DFT results

LAK on r2SCAN geometries run on amorphous Ga-Zn oxide (Ga:Zn = 2:1), O atom (bonded to 2 Ga and 1 Zn; 3.28 Å from the defect) at interstitial H (charge -1; as a hydroxyl; nearest metals Ga at 2.3 Å, Zn at 2.4 Å, Ga at 2.5 Å, Ga at 2.5 Å and Zn at 2.7 Å) (remark: such values missed their lab check; a learned potential made the glass; metals trap two of the electrons; includes a lasting rearrangement of the glass) finished: quadrupole coupling C_Q of ¹⁷O = 5.45 MHz
HSE06 on r2SCAN geometries run on amorphous 3:2:1 indium-gallium-zinc oxide, O atom (bonded to 1 In and 2 Ga at 1.83 to 2.24 Å), defect-free, quenched sample 8 (remark: such values missed their lab check; a learned potential made the glass) finished: quadrupole coupling C_Q of ¹⁷O = 5.01 MHz